crystal & symmetry & case & method & remark & result \\
\hline
Pt₆Ge₃Si & C2/m & platinum-site gold (next to 3 Ge, 5 Pt and 2 Si), 1 in 18 & GGA-PBEsol & - & substitution energy E_sub 0.89 eV \\
SrMg2Y & P4/mmm & - & r²SCAN+SOC & - & atomic volume 31.9 Å³/atom \\
Hf₅TiSi₄ & P4/m & - & MS2 & doubtful: it includes the strain energy of another functional's geometry & formation enthalpy -0.73 eV per atom \\
A15 W & - & - & LAK & - & DOS within ~0.4 eV of EF 0.348 states/eV per atom \\
Ca₂HfThBr₁₂ & Pmm2 & - & HSE06 hybrid DFT & - & calculated Eg 2.27 eV \\
HfVGe (001) & P4/nmm & 21.6 Å film & r2SCAN meta-GGA & - & DOS within ~0.2 eV of EF 0.697 states/eV per atom \\
CsBe2I5 & C2 & Te substituting for I (site 1 of 3), 1 in 20 & WC & - & calculated widest band gap in the vicinity of the Fermi level 3.305 eV; calculated HOMO-LUMO gap 0.363 eV \\
NiSe & R3̄m & two-dimensional (2D) nanosheet, 3 layers & HSE06+D3(BJ) & - & DOS within ~0.2 eV of EF 0.542 states/eV per atom \\